compound  case  functional  remark  NQCC C_Q for ¹⁷O [MHz]
InGaZnO4 in a low-density amorphous state at 5.24 g/cm³  O atom (bonded to 1 Ga and 3 Zn at 1.88 to 2.14 Å), quenched sample no. 8, free of defects  r2SCAN with semicore states  such values missed their lab check; a learned potential made the glass  2.07